According to Boltzmann equation in r2SCAN, Ge1 Mg1 O6 Te1 (space group P42nm) (temperature: 300) has an average κL (r2SCAN, 300 K) of 23.52 W/(m K), a lowest principal lattice thermal conductivity at 300 K from the phonon Boltzmann equation with r2SCAN force constants of 22.20 W/(m K), a lattice thermal conductivity anisotropy ratio κ_max/κ_min at 300 K (BTE, r2SCAN) of 1.18, an average phonon broadening relative to mode frequency at 300 K from the BTE with the r2SCAN functional of 0.81 % and a coherence fraction κC/(κP + κC) at 300 K from r2SCAN BTE calculations of 1.52 %.
At the DD-r2SCANH with spin-orbit coupling level, Ca1 O6 Sn1 Ti2 (space group Pmn21) shows an offset of the lowest direct gap above the band gap computed with DD-r²SCANH of 0.00 eV.
According to r2SCAN, Cd1 Mg1 P4 Sn2 (space group I-4) has a max. principal κL (300 K, BTE, r2SCAN) of 15.65 W/(m K).
At the time-dependent r2SCAN level, P1 Pd5 Sn1 (space group P4/mmm) shows an energy of the dominant peak in the electron energy-loss spectrum from time-dependent DFT of 24.9 eV.
At the G0W0@r2SCAN level, half-Heusler YPtBi (remark: a lower bound) shows an excited-electron lifetime at 2 eV from one-shot GW of 32.9 fs, an electron inelastic mean free path λ at 2 eV in the G0W0 approximation of 14.1 nm, a G0W0 quasiparticle lifetime of holes 2 eV below the Fermi level of 32.9 fs and an inelastic scattering length of holes at 2 eV in the G0W0 approximation of 13.7 nm.
According to r2SCAN, La1 Mn1 Si1 (space group P4/nmm) has a bulk elastic modulus of 61 GPa.
At the r2SCAN level, Ga1 N2 Ti3 (space group P63/mmc) shows a volume of 11.8 Å³ per atom.
At the r2SCAN level, Ag3 Ba2 Bi4 Li1 (space group P4mm) shows a mass density of 8.25 g/cm³, an energy relative to competing phases of 19 meV per atom, an E_coh per atom of 2.89 eV/atom and an electronic density of states at the Fermi level N(EF) of 0.32 per eV per atom.